Simulation summary

RPBE run on diffusion of the W vacancy along the coincidence interface of tetragonal WSi2(110) with Ti-terminated TiN(111), matched at 4:9 surface cells, rotated by 0.2°, TiN strained by 1.2% and 0.4% (remark: the same calculation in r2SCAN missed its lab check; an idealized interface) finished: diffusion barrier along [1̄11] = 3.89 eV, E_a for in-plane migration perpendicular to [1̄11] = 3.89 eV, lowest activation energy for migration along the boundary minus that in the bulk = -1.85 eV, migration barrier in the easiest direction minus the bulk's, plus the segregation energy = -3.42 eV